## Cu2O(100) with bridging OH at an areal density of 5.6/nm², standing in for copper's native oxide, bis(ethylcyclopentadienyl)ruthenium adsorbed on a full inhibitor layer of butanethiol (bound by BuSH + OH* → C4H9S* + H2O; 5.6 per nm²), less one molecule per cell,, 1.43 nm² cell
transition-state theory on optB88-vdW//r2SCAN+rVV10 results
remark: not checked against measurements; with estimated vibrations
Arrhenius activation energy of molecular desorption (250 °C): 0.84 eV
log10 of the rate constant of molecular desorption in s⁻¹ (150 °C): 8.3
log10 of the rate constant of molecular desorption in s⁻¹ (250 °C): 10.2
log10 of the rate constant of molecular desorption in s⁻¹ (350 °C): 11.5

## amorphous HfO2 with 6.7 OH/nm², tricarbonyl(trimethylenemethane)ruthenium adsorbed on a full inhibitor layer of ethanol (bound by EtOH + OH* → C2H5O* + H2O; 5.9 per nm²), less one molecule per cell,, 1.19 nm² cell
transition-state theory on optB88-vdW//r2SCAN+rVV10 results
remark: not checked against measurements; one patch of a glass that a learned potential made; with estimated vibrations
Arrhenius activation energy of molecular desorption (250 °C): 0.70 eV
log10 of the rate constant of molecular desorption in s⁻¹ (150 °C): 9.2
log10 of the rate constant of molecular desorption in s⁻¹ (250 °C): 10.8
log10 of the rate constant of molecular desorption in s⁻¹ (350 °C): 11.9

## bare Si0.5Ge0.5(100), with buckled dimers (p(2×2)), PCl3 adsorbed, 1.22 nm² cell
transition-state theory on HSE06-D3(BJ)//r2SCAN+rVV10 results
remark: not checked against measurements; one random arrangement of the alloy
Arrhenius activation energy of molecular desorption (250 °C): 1.16 eV
log10 of the rate constant of molecular desorption in s⁻¹ (150 °C): 3.1
log10 of the rate constant of molecular desorption in s⁻¹ (250 °C): 5.7
log10 of the rate constant of molecular desorption in s⁻¹ (350 °C): 7.5
log10 of the rate constant of molecular desorption in s⁻¹ (450 °C): 8.8

## amorphous Si3N4 with 4.3 NH2 and 4.3 NH per nm², Mo(CO)6 adsorbed on a full inhibitor layer of butanal (bound by butanal → C4H8O*; 0.9 per nm²), 1.16 nm² cell
transition-state theory on HSE06-D3(BJ)//r2SCAN+rVV10 results
remark: not checked against measurements; one patch of a glass that a learned potential made; the slab has a lower form; with estimated vibrations
Arrhenius activation energy of molecular desorption (250 °C): 0.58 eV
log10 of the rate constant of molecular desorption in s⁻¹ (150 °C): 9.5
log10 of the rate constant of molecular desorption in s⁻¹ (250 °C): 10.8
log10 of the rate constant of molecular desorption in s⁻¹ (350 °C): 11.7

## bare tungsten(110), trimethylaluminium adsorbed on a full inhibitor layer of aniline (bound by aniline → C6H6N* + ½ H2; 2.0 per nm²), 1.48 nm² cell
transition-state theory on r2SCAN+rVV10 results
remark: not checked against measurements; with estimated vibrations
Arrhenius activation energy of molecular desorption (250 °C): 1.51 eV
log10 of the prefactor of molecular desorption in s⁻¹ (250 °C): 19.3
log10 of the rate constant of molecular desorption in s⁻¹ (150 °C): 1.3
log10 of the rate constant of molecular desorption in s⁻¹ (250 °C): 4.8
log10 of the rate constant of molecular desorption in s⁻¹ (350 °C): 7.1

## bare noncrystalline Al2O3, MoCl5 adsorbed on a full inhibitor layer of (dimethylamino)trimethylsilane (bound by SiMe3(NMe2) → SiC4H12N* + CH3*; 0.9 per nm²), 1.11 nm² cell
transition-state theory on rev-vdW-DF2//r2SCAN+rVV10 results
remark: not checked against measurements; one patch of a glass that a learned potential made; with estimated vibrations
Arrhenius activation energy of molecular desorption (400 °C): 1.14 eV
log10 of the rate constant of molecular desorption in s⁻¹ (250 °C): 6.9
log10 of the rate constant of molecular desorption in s⁻¹ (400 °C): 9.4
log10 of the rate constant of molecular desorption in s⁻¹ (550 °C): 10.9

## pristine (100) surface of TiN, MoCl5 adsorbed on a full inhibitor layer of 1-hexyne (bound by BuCCH → C6H9* + ½ H2; 5.6 per nm²), 1.78 nm² cell
transition-state theory on rev-vdW-DF2//r2SCAN+rVV10 results
remark: not checked against measurements; it binds more strongly between the inhibitors; the adsorbed precursor is ionized, so this holds only at about one per cell; with estimated vibrations
Arrhenius activation energy of molecular desorption (400 °C): 0.82 eV
log10 of the rate constant of molecular desorption in s⁻¹ (250 °C): 9.0
log10 of the rate constant of molecular desorption in s⁻¹ (400 °C): 10.7
log10 of the rate constant of molecular desorption in s⁻¹ (550 °C): 11.8

## amorphous SiO2 with 4.1 OH/nm², (cyclopentadienyl)tris(dimethylamido)hafnium adsorbed on a full inhibitor layer of butylphosphonic acid (bound by BuPO3H2 + OH* → PC4H10O3* + H2O; 3.4 per nm²), less one molecule per cell,, 1.45 nm² cell
transition-state theory on optB88-vdW//r2SCAN+rVV10 results
remark: not checked against measurements; one patch of a glass that a learned potential made; the slab has a lower form; with estimated vibrations
Arrhenius activation energy of molecular desorption (250 °C): 1.29 eV
log10 of the rate constant of molecular desorption in s⁻¹ (150 °C): 3.7
log10 of the rate constant of molecular desorption in s⁻¹ (250 °C): 6.7
log10 of the rate constant of molecular desorption in s⁻¹ (350 °C): 8.7

## bare Ru(0001), bis(2,4-dimethylpentadienyl)ruthenium adsorbed on a full inhibitor layer of acetylacetone (enol) (bound by Hacac → C5H7O2* + ½ H2; 2.5 per nm²), 1.57 nm² cell
transition-state theory on optB88-vdW//r2SCAN+rVV10 results
remark: not checked against measurements; with estimated vibrations
Arrhenius activation energy of molecular desorption (250 °C): 0.89 eV
log10 of the rate constant of molecular desorption in s⁻¹ (150 °C): 8.3
log10 of the rate constant of molecular desorption in s⁻¹ (250 °C): 10.3
log10 of the rate constant of molecular desorption in s⁻¹ (350 °C): 11.7

## bare molybdenum(110), dicarbonyl(methylcyclopentadienyl)(nitrosyl)molybdenum adsorbed, 1.12 nm² cell
transition-state theory on optB88-vdW//r2SCAN+rVV10 results
remark: not checked against measurements; the adsorbed molecule has a nearly broken bond
Arrhenius activation energy of molecular desorption (250 °C): 6.00 eV
log10 of the rate constant of molecular desorption in s⁻¹ (150 °C): -50.0
log10 of the rate constant of molecular desorption in s⁻¹ (250 °C): -36.3
log10 of the rate constant of molecular desorption in s⁻¹ (350 °C): -27.0
log10 of the rate constant of molecular desorption in s⁻¹ (450 °C): -20.4

## hydroxylated monoclinic ZrO2(-111) facet bearing 4.5 bridging OH groups per square nanometer, H2O adsorbed on a full inhibitor layer of bis(dimethylamino)dimethylsilane (bound by SiMe2(NMe2)2 + H* → SiC4H12N* + C2H7N; 2.3 per nm²), 1.33 nm² cell
transition-state theory on HSE06-D3(BJ)//r2SCAN+rVV10 results
remark: r2SCAN+rVV10 missed its lab check on layers' densities and losses
Arrhenius activation energy of molecular desorption (250 °C): 0.85 eV
log10 of the rate constant of molecular desorption in s⁻¹ (150 °C): 6.5
log10 of the rate constant of molecular desorption in s⁻¹ (250 °C): 8.5
log10 of the rate constant of molecular desorption in s⁻¹ (350 °C): 9.8
log10 of the rate constant of molecular desorption in s⁻¹ (450 °C): 10.7

## amorphous TiO2 with 4.1 OH per nm², carrying the product of O-H* + MoCl5 → O-MoCl4* + HCl, H2 adsorbed, 1.46 nm² cell
transition-state theory on r2SCAN+rVV10 results
remark: not checked against measurements; one patch of a glass that a learned potential made
Arrhenius activation energy of molecular desorption (250 °C): 0.02 eV
log10 of the prefactor of molecular desorption in s⁻¹ (250 °C): 13.2
log10 of the rate constant of molecular desorption in s⁻¹ (150 °C): 12.9
log10 of the rate constant of molecular desorption in s⁻¹ (250 °C): 13.0
log10 of the rate constant of molecular desorption in s⁻¹ (350 °C): 13.0
log10 of the rate constant of molecular desorption in s⁻¹ (450 °C): 13.0